DFT results

Cd2HgZnS4 [I-4, No. 82], neutral Hg vacancy, simulation box of 32 atoms by MGGAC (remark: doubtful: the moment doesn't fit the electron count, so bands are partly filled on this k-mesh) -> net spin moment of the cell 1.396 μB, largest spin moment on one atom 0.192 μB
BaYCuNiO5 [P4mm, No. 99] by HSE06 -> density of states within about 0.4 eV of the Fermi level 0.302 states/eV per atom
Ge8S3Te5 [Pm, No. 6], neutral H at an interstitial site, simulation box of 32 atoms by PBEsol -> largest shift of a host atom 0.405 Å
Zr6ZnSb2 [P31m, No. 157], neutral Zr vacancy (11-fold site), simulation box of 27 atoms by r²SCAN+SOC -> density of states within about 0.4 eV of the Fermi level 0.824 states/eV per atom
Al5As3Se3 [Pm, No. 6], neutral Se vacancy (2-fold site), simulation box of 33 atoms by r²SCAN -> mean outward shift of the defect site's first shell of neighbours -0.334 Å, largest shift of a host atom 0.433 Å
Pd2Au3CuSn6 [P-3m1, No. 164] by PET-OMat-S (machine-learned potential) -> lowest optical phonon at the zone centre (negative if imaginary) 32.88 cm⁻¹
CaCr2B6 [Immm], neutral B vacancy (site 2 of 2), 27-atom cell, from the pure elements by BEEF-vdW (remark: doubtful: it includes the strain energy of another functional's geometry) -> formation energy 2.7 eV
NaIBr2 (11-20) surface [P63/mmc, No. 194], slab thickness = 11.5 Å by PBEsol -> electron affinity 4.5 eV